compound; space group; case; method; remark; result
cubic Laves phase Cu₂Mg; -; -; TASK; not checked against measurements; "Fermi surface area summed over both spins 38.6 Å⁻²; mean Fermi velocity 10.2 ×10⁵ m/s; density of states at the Fermi level 0.358 states/(eV atom)"
polar o-Hf₀.₅Zr₀.₅O₂ co-doped on the cation sublattice with Ga (6.25%) and Ta (6.25%); -; mechanically free, single SQS configuration Hf₁₄Zr₁₄Ga₂Ta₂O₆₄, uniform polarization flip, spacer layers turn polar and polar layers turn into spacers; DFT (LDA); not checked against measurements; "energy of the reversed state relative to the start, with the dopants left in place 8.4 meV per formula unit; spontaneous polarization (half the charge switched along c) 53.1 μC/cm²"
bare Ru(0001); -; reaction Ru(PhEt)(Et-chd) → Ru(PhEt)* + Et-chd* (Ru(PhEt)(Et-chd) = (1-ethyl-1,4-cyclohexadiene)(ethylbenzene)ruthenium), 1.01 nm² cell, gas at 10 Pa; transition-state theory on rev-vdW-DF2//r2SCAN+rVV10; "this method missed its lab check on sticking probabilities; a higher saddle may lie on the way; crowded by its periodic images; the adsorbed molecule has a nearly broken bond"; "log10 of the net rate per site in s⁻¹, ignoring competing reactions (150 °C) -0.3; log10 of the net rate per site in s⁻¹, ignoring competing reactions (250 °C) 2.5; log10 of the net rate per site in s⁻¹, ignoring competing reactions (350 °C) 3.9; log10 of the net rate per site in s⁻¹, ignoring competing reactions (450 °C) 4.0"
process FeF₂(g) + e⁻ → FeF(g) + F⁺(g) + 2e⁻; -; -; r2SCAN-D4//ωB97X-D3(BJ); "not checked against measurements; a ground state's spin is unsure"; thermochemical threshold energy at 0 K 23.27 eV
cubic LaH₂; -; structure optimized with r2SCAN; LAK + Boltzmann transport with a constant mean free path; the same calculation in r2SCAN missed its lab check; ordinary weak-field Hall coefficient at 295 K (negative if electron-like) -0.128 ×10⁻¹⁰ m³/C
wurtzite Al0.83Sc0.17N with compensating vacancies on 2.08% of the cation sites and compensating vacancies on 2.08% of the N sites; -; stress-free, one quasi-random Al39Sc8N47 cell; DFT-r2SCAN; the same calculation in r2SCAN+rVV10 missed its lab check; electromechanical coupling kt² 13.4 %
solid Zn(tmeda)Cl2; -; molecular solid, P21/c, 4 f.u. per primitive cell; r2SCAN+rVV10//rev-vdW-DF2; the same calculation in rev-vdW-DF2 missed its lab check on differences between like compounds; "static sublimation energy (no vibrations) 132.0 kJ/mol; sublimation enthalpy at 298 K 126.1 kJ/mol"
interstitial O in amorphous In-Ga oxide (In:Ga = 1:1); -; at a site where it rests at charge 0 as a peroxide ion, with O bonded to Ga at 2.00 Å, In at 2.16 Å, and O bonded to In at 2.22 Å, In at 2.34 Å, In at 2.53 Å; DFT-r2SCAN; "a learned potential made the glass; not checked against measurements, and a related check on crystals missed; the RPA puts such levels lower in energy; one site in one model"; transition level below conduction band (0/-2) 0.66 eV
TaNBr adsorbed on N-terminated ε-TaN(10-11); -; -; rev-vdW-DF2; this method missed its lab check; formation energy (against Ta(s), HBr(g), NH3(g) and H2(g)) -3.08 eV
Σ15 (5-12)[11-2] symmetric tilt grain boundary in bcc W; -; -; DFT-PBEsol; the same calculation in r2SCAN missed its lab check; grain boundary energy 2.693 J/m²
β-Si₃N₄(0001) surface with 6.0 NH₂ and 6.0 NH groups per nm²; -; "Hf atom (in Cl2Hf; bonded to 2 Cl, and to 4 N of the surface) of the adsorbed product of the step N-H* + N-HfCl3* → (N)2HfCl2* + HCl (earlier: HfCl4 binds at N-H and loses Cl as HCl), surface coverage 0.67 nm⁻²"; r2SCAN on r2SCAN+rVV10 geometries; the product may have lower forms; "Bader charge of Hf (ground state) 2.43 e; Bader charge of Hf (with the core hole, counting its charge) 2.43 e; adsorbate's gain of Bader electrons with the core hole (which overstates the charge transfer) 0.67"
L10 AuCu; -; -; RPBE; "not checked against measurements; the lattice has imaginary phonons at 295 K in one or more functionals"; "Fermi surface area summed over both spins 36.7 Å⁻²; mean Fermi velocity 11.6 ×10⁵ m/s; density of states at the Fermi level 0.308 states/(eV atom)"
HfZrO4; Pc; C on O's site next to interstitial H, polar orthorhombic phase, Hf and Zr in alternate (001) planes, charge -3, at a 4-fold site of O, C1 symmetry, local vibrational mode: the highest of 4; DFT-r2SCAN; the structure may be metastable in r2SCAN; "harmonic wavenumber 1517 cm-1; harmonic wavenumber (D in place of the defect's H) 1086 cm-1"
a (111) superlattice of perovskite SrTiO3 and BaTiO3; -; 1 and 3 cation planes in turn, stress-free; DFT-PBEsol; not checked against measurements; energy relative to 0.25 perovskite SrTiO3 + 0.75 perovskite BaTiO3 20.1 meV per formula unit
defect of charge +2 consisting of holes self-trapped as a peroxide in amorphous InGaZnO₄ obtained by cooling at 3 kelvin per picosecond; -; on atoms within a few Å of an O site at the top of the valence band, originally bonded to Ga at 1.84 Å, Ga at 1.90 Å, Zn at 1.97 Å, In at 2.22 Å; HSE06 (relaxed in HSE06); "a learned potential made the glass; not checked against measurements, and a related check on crystals missed; one site in one model"; "transition level below conduction band (+2/0) 1.75 eV; transition level above valence band (+2/0) 0.94 eV"
Br₂(ads) on surface-fluorinated monoclinic-phase HfO₂(1̄11) with 18.3 F per 100 Å²; -; coverage 0.76 × 10¹⁴ cm⁻², molecular state; HSE06-D3//r2SCAN+rVV10; "not checked against measurements; the surface is metastable, as it has a lower form"; adsorption energy (negative if bound) -0.49 eV
Cl_Si defect 5.1 Å beneath the Si/Ti-terminated (0001) surface of Ti₅Si₃; -; -; rev-vdW-DF2; -; "height of Cl above the clean surface's top atoms -5.21 Å; displacement of Cl from the lattice site 0.18 Å; distance from Cl to the nearest Ti 2.50 Å; Bader charge of Cl -1.07 e; largest displacement of a host atom 0.09 Å"
an isolated pair of neutral Hf and Pb atoms; -; lowest electronic state found, head-on collision, by centre-of-mass energy; scalar-relativistic Hartree-Fock; not checked against measurements; "distance of closest approach (at 300 eV) 1.029 Å; distance of closest approach (at 1000 eV) 0.780 Å; distance of closest approach (at 3000 eV) 0.589 Å"
amorphous InGaZnO_x (In/Ga/Zn molar ratio 5/1/6); -; "Zn atom (bonded to 3 O; to 4 O without the defect; 3.64 Å from the defect) at interstitial H (charge -1; as H on metal; nearest metals Zn at 1.7 Å, In at 2.0 Å, In at 2.8 Å, In at 3.0 Å and Zn at 3.1 Å)"; DFT-r2SCAN; "not checked against measurements; a learned potential made the glass; usually not the lowest form at this charge; without the cell's charged background, about 0.2 eV higher per unit of positive charge; with the core hole its sign may differ"; "initial-state Zn 1s binding-energy shift (relative to its element's mean in the defect-free film) 0.54 eV; initial-state Zn 1s binding-energy shift (relative to the same atom without the defect) 0.22 eV"
ordered Ga₀.₁₂₅Al₀.₈₇₅N; Cm; Cl substituting for N, ordered alloy, 4b site with 3 Al and 1 Ga nearest neighbors at an average distance of 1.90 Å, under the growth conditions most favorable for the defect, Δμ_Cl = -1.82 eV and Δμ_N = -1.3 eV relative to the elemental phases; r2SCAN with HSE06 band edges; "a lower state may be missing; not converged with the cell's size; not checked against measurements"; "formation energy with Fermi level at valence band top (charge +2) -1.42 eV; formation energy with Fermi level at valence band top (charge 0) 7.53 eV; formation energy with Fermi level in mid gap 3.81 eV"
aqueous cleavage of the Si-O bond of Si(OH)2F-OSi(OH)3 (a cluster model of SiO2) by water (helped by acetic acid); -; 3 additional explicit water molecules, 1 M etchant, associative mechanism; ωB97M-V/SMD//B3LYP-D4; this method missed its lab check; "gas-phase electronic part of the Gibbs energy barrier at 25 °C 104.5 kJ/mol; continuum solvation part of the Gibbs energy barrier at 25 °C -33.3 kJ/mol; zero-point part of the Gibbs energy barrier at 25 °C -16.1 kJ/mol; thermal enthalpy part of the Gibbs energy barrier at 25 °C -0.2 kJ/mol; entropic (-TΔS) part of the Gibbs energy barrier at 25 °C 0.4 kJ/mol"
the reaction CH3CH(CH2)OH* → CH3C(CH2)OH* + H* on Ir(111); -; -; rev-vdW-DF2; -; "C-H distance in the transition state (breaking bond) 1.60 Å; magnitude of the transition state's imaginary frequency (rigid slab) 491 cm-1; net Bader charge on the adsorbate in the transition state 0.15 e; zero-point correction to the forward barrier -0.18 eV"
native-oxide model for ruthenium consisting of a disordered RuO₂ layer on Ru(0001) with 3.8 OH per square nanometre; -; "reaction [C6H6N]* + HfCl4 → Cl* + [C6H6N]HfCl3 at a full inhibitor layer of aniline (bound by aniline + OH* → C6H6N* + H2O; 3.8 per nm²), 1.57 nm² supercell"; r2SCAN+rVV10; "not checked against measurements; from a constrained structure, not a true saddle; one patch of a glass that a learned potential made; the products lie above the transition state"; transition-state energy (relative to the separated reactants) 0.29 eV
a Si dangling bond (backed by two C and one N) near the interface of nitrided SiO2 on 4H-SiC(11-20); -; 0.6 Å into the 4H-SiC from interface 2, total charge 0, reaction: Si• + H2O → Si-OH + H; DFT-HSE06; "one path at one site in one model; the bonds that change differ from those named; an end point may not be fully relaxed; the path dips below its start; the reactants have a lower arrangement; not checked against measurements"; "forward barrier 0.92 eV; reaction energy (final less initial state) 0.21 eV"
gas-phase reaction GaI3 + HF → GaFI2 + HI; -; -; transition-state theory on ωB97M-V//PBE0-D3(BJ); "not checked against measurements; the saddle lies below the separated products; the barrier from the reactants' complex may be much higher"; "log10 of the rate per molecule in s⁻¹ under 100 Pa of the co-reactant (200 °C) -0.7; log10 of the rate per molecule in s⁻¹ under 100 Pa of the co-reactant (300 °C) 0.0; log10 of the rate per molecule in s⁻¹ under 100 Pa of the co-reactant (400 °C) 0.5"
dissociation of adsorbed AlHF into adsorbed AlH and F on the Al/Rh-terminated RhAl(110) surface; -; -; r2SCAN+rVV10//rev-vdW-DF2; "the same calculation in rev-vdW-DF2 missed its lab check; a bond is so stretched that an adsorbate may be little more than its pieces"; activation barrier from the adsorbed reactant 1.67 eV
amorphous InGaZnO_x (In/Ga/Zn molar ratio 2/1/2); -; "O atom (neighbours Ga at 1.82 Å (which has 4 O), Zn at 2.01 Å (4 O), In at 2.08 Å (4 O); 2.77 Å from the defect) at an O vacancy (charge +2; the missing O was bonded to 1 Ga and 3 Zn; nearest metals Ga at 2.1 Å, Zn at 2.2 Å, Zn at 2.3 Å, Zn at 2.7 Å and Zn at 3.2 Å), 1 eV smearing, energy calibration from the experimental ZnO peak position"; r2SCAN with a full core hole; "not checked against measurements; a learned potential made the glass; includes a lasting rearrangement of the glass"; "peak cross-section of the O K-edge absorption (1st of 3 peaks) 0.83 Mb; peak cross-section of the O K-edge absorption (2nd of 3 peaks) 0.86 Mb; peak cross-section of the O K-edge absorption (3rd of 3 peaks) 0.46 Mb"
the gas-phase reaction HCl + SiH(NH2)3 → H2 + SiCl(NH2)3; -; "second reactant: a molecular model of a hydride on nitride; surface modeled: silicon nitride"; PBE0-D3(BJ)//ωB97X-D3(BJ); not checked against measurements; reaction enthalpy at 298 K -103.3 kJ/mol
a-InZnO (In:Zn = 1:2); -; "Zn atom (bonded to 4 O; 3.32 Å from the defect) at an O vacancy holding one H (charge -1; as H on metal; the missing O was bonded to 1 In and 2 Zn; nearest metals Zn at 1.8 Å, Zn at 2.0 Å, In at 2.2 Å, In at 3.2 Å and Zn at 3.3 Å)"; DFT-r2SCAN; "such values missed their lab check; a learned potential made the glass; it may ionize in a larger cell; metals trap two of the electrons, and in HSE06 such forms are almost never as stable as charge +1"; "quadrupole coupling C_Q of ⁶⁷Zn 25.8 MHz; field-gradient asymmetry η 0.61"
amorphous InGaZnO_x (In/Ga/Zn molar ratio 1/3/2); -; "O atom (bonded to 1 In, 1 Ga and 2 Zn; 2.54 Å from the defect) at an O vacancy holding one H (charge -1; as H on metal; the missing O was bonded to 1 Ga and 3 Zn; nearest metals Ga at 1.6 Å, Zn at 1.6 Å, Ga at 2.0 Å, Ga at 3.2 Å and Ga at 3.3 Å)"; LAK on r2SCAN geometries; "such values missed their lab check; a learned potential made the glass; it may ionize in a larger cell; metals trap two of the electrons, and in HSE06 such forms are almost never as stable as charge +1; the sign means little, as η is near 1"; quadrupole coupling C_Q of ¹⁷O -3.20 MHz
hydroxylated (101) surface of α-cristobalite SiO₂ with 4.9 single silanol groups nm⁻²; -; "etch step (*CH2)(*O)2SiF + H2O(g) → (*O)2SiF(OH) + *CH3 (H2O breaking the Si-C back bond; CH2 in place of one of the site's O neighbours), 1.63 nm² surface cell"; ωB97M-V//r2SCAN+rVV10; r2SCAN+rVV10 missed its lab check on barriers; "activation barrier (from the adsorbed state) 2.58 eV; transition-state energy (relative to the separated reactants) 2.04 eV; reverse barrier 2.11 eV"
gaseous arsenic trichloride (AsCl3); -; As atom (bonded to 3 Cl), free molecule; r2SCAN on r2SCAN+rVV10 geometries; -; "Bader charge of As (ground state) 1.31 e; Bader charge of As (with the core hole, counting its charge) 1.21 e"